DFT results

We ran EAM (force field) on Fe6Pd3PtNi4 (space group P1) and found that its Voigt–Reuss–Hill shear modulus is 44.88 GPa, its E_Hill is 122.5 GPa, its maximum phonon frequency at Γ (simulation cell) is 263.5 cm^-1, its energy of mixing ΔE_mix (reference states: Fe3Pt2Ni2 and Fe3Pd2Ni2, both in space group C2/m) is 10.64 meV atom⁻¹, its Poisson's ratio νH in the Hill approximation is 0.365 and its isotropic aggregate VP is 4.494 km/s.